{"compound": "In2O3 (amorphous)", "system": "reaction In-O + CH3OH → In-OCH3 + H-O of one molecule with one In-O bond, for one 2.05 Å In–O linkage taken as typical, its attacked In starting with 6 bonds to O and its outgoing O with 3 to In at 102° and 130° to the linkage, once the molecule has reacted", "method": "r2SCAN+rVV10", "remark": "a learned potential made the glass; other bonds change too; the molecule falls apart with no barrier; the attacked bond doesn't fully break", "Bader charge on the attacked In atom [e]": 1.94, "net Bader charge on the departing O [e]": -1.29, "Bader charge on the O atom of the molecule [e]": -1.21, "Bader charge on the transferred H atom [e]": 0.64}